DFT results

We ran r²SCAN on cubic potassium tantalum oxide (KTaO₃) [#221] (cubic perovskite structure, stretched along [111] with the remaining stresses relaxed to zero) (remark: run without spin, though a magnetic state lies lower at the highest stress) and found that its interatomic distance of the most elongated K-O neighbor pair at 0% strain in tension is 2.822 Å.